- a-SiO$_2$ with an OH site density of 4.1 sites/nm², bis(ethylcyclopentadienyl)ruthenium adsorbed on a full inhibitor layer of trimethoxy(propyl)silane (bound by Si(nPr)(OMe)3 + H* → SiC5H13O2* + CH4O; 2.8 per nm²), less one molecule per cell,, in-plane cell area 1.45 nm²: transition-state theory on optB88-vdW//r2SCAN+rVV10 (remark: not checked against measurements; one patch of a glass that a learned potential made; the slab has a lower form; with estimated vibrations) Arrhenius activation energy E$_a$,des for desorption of the intact molecule, T = 250 °C 0.99 eV, log10 k$_{des}$ (k$_{des}$ in s⁻¹) for desorption of the intact molecule at 150 °C 6.4, log10 k$_{des}$ (k$_{des}$ in s⁻¹) for desorption of the intact molecule at 250 °C 8.7, log10 k$_{des}$ (k$_{des}$ in s⁻¹) for desorption of the intact molecule at 350 °C 10.2
- bare Ru(0001) surface, tricarbonyl(trimethylenemethane)ruthenium adsorbed on a full inhibitor layer of hexanethiol (bound by HexSH → C6H13S* + ½ H2; 5.7 per nm²), less one molecule per cell,, in-plane cell area 1.57 nm²: transition-state theory on optB88-vdW//r2SCAN+rVV10 (remark: not checked against measurements; with estimated vibrations) Arrhenius activation energy E$_a$,des for desorption of the intact molecule, T = 250 °C 0.68 eV, log10 k$_{des}$ (k$_{des}$ in s⁻¹) for desorption of the intact molecule at 150 °C 9.5, log10 k$_{des}$ (k$_{des}$ in s⁻¹) for desorption of the intact molecule at 250 °C 11.0, log10 k$_{des}$ (k$_{des}$ in s⁻¹) for desorption of the intact molecule at 350 °C 12.1
- bare Mo(110), MoO2Cl2 adsorbed on a full inhibitor layer of HCOOH (bound by HCOOH → CHO2* + ½ H2; 7.2 per nm²), 1.54 nm² cell: transition-state theory on rev-vdW-DF2//r2SCAN+rVV10 (remark: not checked against measurements; the adsorbed precursor is ionized, so this holds only at about one per cell; with estimated vibrations) Arrhenius activation energy E$_a$,des for desorption of the intact molecule, T = 400 °C 0.49 eV, log10 k$_{des}$ (k$_{des}$ in s⁻¹) for desorption of the intact molecule at 250 °C 11.6, log10 k$_{des}$ (k$_{des}$ in s⁻¹) for desorption of the intact molecule at 400 °C 12.7
- β-Si$_3$N$_4$(0001) with surface group densities of 6.0 nm⁻² (OH) and 6.0 nm⁻² (NH), bis(dimethylamino)dimethylsilane adsorbed, in-plane cell area 1.50 nm²: transition-state theory on rev-vdW-DF2//r2SCAN+rVV10 (remark: not checked against measurements; the slab has a lower form) Arrhenius activation energy E$_a$,des for desorption of the intact molecule, T = 250 °C 0.84 eV, log10 k$_{des}$ (k$_{des}$ in s⁻¹) for desorption of the intact molecule at 150 °C 8.2, log10 k$_{des}$ (k$_{des}$ in s⁻¹) for desorption of the intact molecule at 250 °C 10.1, log10 k$_{des}$ (k$_{des}$ in s⁻¹) for desorption of the intact molecule at 350 °C 11.4, log10 k$_{des}$ (k$_{des}$ in s⁻¹) for desorption of the intact molecule at 450 °C 12.3
- a-Al$_2$O$_3$ with an OH site density of 7.2 sites/nm², acetylacetone (enol) adsorbed, in-plane cell area 1.11 nm²: transition-state theory on r2SCAN+rVV10 (remark: not checked against measurements; one patch of a glass that a learned potential made; the slab has a lower form) Arrhenius activation energy E$_a$,des for desorption of the intact molecule, T = 250 °C 1.32 eV, lg(A/s⁻¹) for desorption of the undissociated molecule, T = 250 °C 18.9, log10 k$_{des}$ (k$_{des}$ in s⁻¹) for desorption of the intact molecule at 150 °C 3.1, log10 k$_{des}$ (k$_{des}$ in s⁻¹) for desorption of the intact molecule at 250 °C 6.1, log10 k$_{des}$ (k$_{des}$ in s⁻¹) for desorption of the intact molecule at 350 °C 8.2, log10 k$_{des}$ (k$_{des}$ in s⁻¹) for desorption of the intact molecule at 450 °C 9.6
- clean TiN(100), trimethoxy(propyl)silane adsorbed, in-plane cell area 1.16 nm²: transition-state theory on optB88-vdW//r2SCAN+rVV10 (remark: not checked against measurements; crowded by its periodic images) Arrhenius activation energy E$_a$,des for desorption of the intact molecule, T = 250 °C 2.05 eV, log10 k$_{des}$ (k$_{des}$ in s⁻¹) for desorption of the intact molecule at 150 °C -1.9, log10 k$_{des}$ (k$_{des}$ in s⁻¹) for desorption of the intact molecule at 250 °C 2.7, log10 k$_{des}$ (k$_{des}$ in s⁻¹) for desorption of the intact molecule at 350 °C 5.9, log10 k$_{des}$ (k$_{des}$ in s⁻¹) for desorption of the intact molecule at 450 °C 8.2
- amorphous TiO2 with 4.1 OH per nm², tetrakis(dimethylamido)hafnium adsorbed on a full inhibitor layer of bis(dimethylamino)dimethylsilane (bound by SiMe2(NMe2)2 + H* → SiC4H12N* + C2H7N; 2.0 per nm²), less one molecule per cell,, 1.46 nm² cell: transition-state theory on optB88-vdW//r2SCAN+rVV10 (remark: not checked against measurements; one patch of a glass that a learned potential made; with estimated vibrations) Arrhenius activation energy E$_a$,des for desorption of the intact molecule, T = 250 °C 2.02 eV, log10 k$_{des}$ (k$_{des}$ in s⁻¹) for desorption of the intact molecule at 150 °C -1.1, log10 k$_{des}$ (k$_{des}$ in s⁻¹) for desorption of the intact molecule at 250 °C 3.5, log10 k$_{des}$ (k$_{des}$ in s⁻¹) for desorption of the intact molecule at 350 °C 6.6
- a-HfO$_2$ with an OH site density of 6.7 sites/nm², PH3 adsorbed, in-plane cell area 1.19 nm²: transition-state theory on r2SCAN+rVV10 (remark: not checked against measurements; one patch of a glass that a learned potential made) Arrhenius activation energy E$_a$,des for desorption of the intact molecule, T = 250 °C 0.47 eV, lg(A/s⁻¹) for desorption of the undissociated molecule, T = 250 °C 14.9, log10 k$_{des}$ (k$_{des}$ in s⁻¹) for desorption of the intact molecule at 150 °C 9.3, log10 k$_{des}$ (k$_{des}$ in s⁻¹) for desorption of the intact molecule at 250 °C 10.4, log10 k$_{des}$ (k$_{des}$ in s⁻¹) for desorption of the intact molecule at 350 °C 11.1, log10 k$_{des}$ (k$_{des}$ in s⁻¹) for desorption of the intact molecule at 450 °C 11.6
- bare W(110), MoOCl4 adsorbed on a full inhibitor layer of 3-hexyne (bound by hexyne → C6H9* + ½ H2; 3.4 per nm²), 1.48 nm² cell: transition-state theory on rev-vdW-DF2//r2SCAN+rVV10 (remark: not checked against measurements; each molecule is taken to wait as the bound ion; the adsorbed precursor is ionized, so this holds only at about one per cell; with estimated vibrations) Arrhenius activation energy E$_a$,des for desorption of the intact molecule, T = 400 °C 1.27 eV, log10 k$_{des}$ (k$_{des}$ in s⁻¹) for desorption of the intact molecule at 250 °C 4.3, log10 k$_{des}$ (k$_{des}$ in s⁻¹) for desorption of the intact molecule at 400 °C 7.1, log10 k$_{des}$ (k$_{des}$ in s⁻¹) for desorption of the intact molecule at 550 °C 8.8